Computed values

Calculations on the band of the antisymmetric Si-C stretch of CH3 bonded to Si (mixed with the symmetric Si-N stretch of NH bonded to two Si; the higher in wavenumber of 2 such; one mode per cell) at the reacting site after the step N-H* + SiMe3(NMe2) → N-SiMe3* + HNMe2 on (101)-oriented alpha-cristobalite SiO2 with 4.9 surface NH2 sites per nm² (in-plane cell area of 1.6 nm²) with DFT (PBEsol) (remark: not checked against measurements; one of several forms of this termination; the product may have lower forms; rough, from few k-points) yield an integrated IR absorption intensity per cell, summed over both in-plane polarisations of 25 km/mol. Calculations on the band of the symmetric Hf-O stretch of O bonded to Hf and Si (mixed with the Si-O stretch of O bonded to Hf and Si; one mode per cell) at the reacting site after the step O-H* + O-HfCl3* → (O)2HfCl2* + HCl (earlier: HfCl4 binds at O-H and loses Cl as HCl) on OH/H-terminated Si(100)-(2×1) (one of each per dimer, all OH on the same side of the dimer row) (in-plane cell area of 1.2 nm²) with DFT (PBEsol) (remark: not checked against measurements; the product may have lower forms) yield an IR intensity per cell with the field normal to the surface of 0.1 km/mol. Calculations on the band of the scissor of NH2 bonded to Si (the higher in wavenumber of 2 such; one mode per cell) at the reacting site before the step N-HfCl(NH2)2* + NH3 → N-Hf(NH2)3* + HCl (earlier: HfCl4 binds at N-H and loses Cl as HCl, then NH3 replaces the grafted group's Cl with NH2, releasing HCl (twice)) on β-Si3N4(0001) with surface densities of 6.0 nm⁻² for NH2 and 6.0 nm⁻² for NH (in-plane cell area of 1.5 nm²) with rev-vdW-DF2 (remark: not checked against measurements) yield an IR intensity per cell with the field normal to the surface of 20 km/mol.